First-principles data

r2SCAN meta-GGA predicts that Y2TaPt4Si3 (space group P-4m2) has a dip position in the reflection spectrum of 650 nm and a reflectance at the local minimum of the reflection spectrum of 39 %.

r2SCAN meta-GGA predicts that tetragonal Sr2Pd4GeSb3 (space group P-4m2, No. 115) has a dip position in the reflection spectrum of 430 nm and a reflectance at the local minimum of the reflection spectrum of 21 %.